When the initial uptake of (benzene)(1,3-cyclohexadiene)ruthenium after the inhibitor aniline (100 Pa; a layer with a one-molecule gap in each cell wherever it stays) on pristine TiN(100) against an amorphous SiO2 surface carrying 4.1 OH groups per nm² (gas-phase precursor at a pressure of 10 Pa) is calculated with transition-state theory on rev-vdW-DF2//r²SCAN+rVV10 (no better than guessing on published processes) (remark: this method missed its lab check on sticking probabilities; first steps on ideal surfaces, not a film's selectivity; one patch of a glass that a learned potential made; the limits are for a further step that takes 1 s or no time; the slab has a lower form; this approach missed its lab check on selectivity; uptake on SiO2 may be too low; uptake on TiN(100) is rough), the lower limit of lg(r_TiN(100)/r_SiO2) at 150 °C is -26.5, the lower limit of lg(r_TiN(100)/r_SiO2) at 250 °C is -21.3, the lower limit of lg(r_TiN(100)/r_SiO2) at 350 °C is -17.8, the upper bound on log10(r_TiN(100)/r_SiO2) at 150 °C is -23.1, the upper bound on log10(r_TiN(100)/r_SiO2) at 250 °C is -16.0 and the upper bound on log10(r_TiN(100)/r_SiO2) at 350 °C is -11.1.